When a two-dimensional crystal of Hf3TiS8 in P2/m (number of layers: 1) is calculated with r2SCAN+D3(BJ), the E_form is -1.7 eV/atom.

When a neutral Nb interstitial in ilmenite-type LiNbO3 in R-3 (40-atom cell) is calculated with DFT (PBE), the total spin magnetic moment of the cell is 1 μ_B and the highest spin moment of any atom is 0.211 μ_B.

We ran PBEsol+D3(BJ) on Zn5S3TeSe in P1 (remark: doubtful: it includes the strain energy of another functional's geometry) and found that its E_mix (ref. Zn5S3Se2 and Zn5S3Te2, both C2) is 3.355 meV/atom.

We ran DFT (PBEsol) on Cs4SnPb3F12 in Im-3m and found that its effective mass of electrons is 0.39 m_0.

When the (110) facet of InGa in Pm-3m (7.5 Å thick film) is calculated with DFT (PBEsol), the mean NN distance is 3.033 Å, the z_max − z_min of the slab's atomic positions is 5.016 Å and the shortest interatomic distance is 3.010 Å.

We ran DFT (PBEsol) on RuIr3Si8 in Cmmm and found that its E_form is -0.5 eV/atom.

When the (11-20) facet of MgZnO2 in R3m (4.8 Å thick film) is calculated with AM05 (remark: doubtful: it includes the strain energy of another functional's geometry), the surface energy σ is 1.4 J/m^2.

When HfWSn2Si4O16 in P-4m2 is calculated with SCAN, the DOS within ~0.4 eV of EF is 0.178 states/eV per atom.